DFT results

compound; symmetry; theory; calculated direct band gap [eV]
RbKLiRhH6; P3m1, #156; rev-vdW-DF2; 3.091